DFT results

r2SCAN meta-GGA run on InAs [Pa-3], (001) surface, 11.3 Å film finished: mean nearest-neighbour distance = 2.600 Å, film thickness t from the outermost nuclear positions = 9.720 Å, closest atom–atom distance = 2.566 Å
r2SCAN meta-GGA run on YScN2 (100) [P4/nmm], 6.7 Å film finished: electron affinity (EA) = 1.88 eV
revPBE run on WAl5 (10-10) [P6322], 4.2 Å film (remark: doubtful: it includes the strain energy of another functional's geometry) finished: surface energy σ = 1.99 J/m²
vdW-DF-C09 run on Pt2S2SeTe [Pm], Br substituting for Se, 1 in 4 finished: DOS within ~0.4 eV of EF = 0.317 states/eV per atom
DFT (PBEsol) run on FeB-type TiSi [Pnma], (001) surface, 5.0 Å film finished: E_vac − EF = 4.37 eV
DFT (PBEsol) run on K2PdC2 [P-3m1], neutral C interstitial, 30-atom cell, from the pure elements (remark: doubtful) finished: defect formation energy = 3.17 eV
DFT (PBE) run on MgCdZn4O6 [Cm] (remark: without LO-TO splitting) finished: highest optical phonon frequency at Γ = 528 1/cm
DFT (PBEsol) run on ordered Mg0.8Zn0.2O [C2/m] (remark: without LO-TO splitting) finished: highest optical phonon frequency at Γ = 574 1/cm